Task: estimate the hybrid DFT (HSE06) result for the sodium lithium antimonide NaLi2Sb (Fm-3m, no. 225).
Answer: electronic permittivity 8.02, refractive index 2.83, birefringence 0.000, reflectance below the gap 0.228 and electronic polarisability 13.2 Å³ per formula unit

Q: What does hybrid DFT (HSE06) give for In2AgAsS2 (I-4m2, no. 119)?
A: The electronic permittivity is 7.56, the refractive index is 2.75, the birefringence is 0.104, the reflectance below the gap is 0.218 and the electronic polarisability is 25.1 Å³ per formula unit.

Q: What does DFT (r2SCAN) give for double perovskite CdSr2TeO6?
A: The electronic permittivity is 3.85, the ionic permittivity is 9.88, the refractive index is 1.96, the birefringence is 0.008, the reflectance below the gap is 0.106 and the electronic polarisability is 16.0 Å³ per formula unit.

Measurements on LiHF2 (R-3m) find a refractive index of 1.319 (at 589 nm, middle principal value).
Task: estimate the hybrid DFT (HSE06) result for LiHF2 (R-3m).
Answer: electronic permittivity 1.85, refractive index 1.36, birefringence 0.099, reflectance below the gap 0.023 and electronic polarisability 1.75 Å³ per formula unit

Q: What does r2SCAN and r2SCAN+rVV10 give for the bismuth magnesium fluoride Bi2MgF12 (P-1, no. 2)?
A: The electronic permittivity is 2.45, the ionic permittivity is 3.22, the refractive index is 1.57, the birefringence is 0.009, the reflectance below the gap is 0.049 and the electronic polarisability is 15.4 Å³ per formula unit.

Q: What does r2SCAN+U and HSE06 give for Mg3Ni5O8 (R-3m)?
A: The electronic permittivity is 4.11, the ionic permittivity is 6.68, the refractive index is 2.03, the birefringence is 0.015, the reflectance below the gap is 0.115 and the electronic polarisability is 17.9 Å³ per formula unit.

Task: estimate the hybrid DFT (HSE06) result for HfBa2OS3 (Immm, no. 71).
Answer: electronic permittivity 5.15, refractive index 2.27, birefringence 0.152, reflectance below the gap 0.151 and electronic polarisability 23.5 Å³ per formula unit

Q: What does r2SCAN and r2SCAN+rVV10 give for C12H24INaO6 (R-3, no. 148)?
A: The electronic permittivity is 2.51, the refractive index is 1.59, the birefringence is 0.034, the reflectance below the gap is 0.051, the electronic polarisability is 32.1 Å³ per formula unit and the highest polar longitudinal frequency is 3118 cm-1.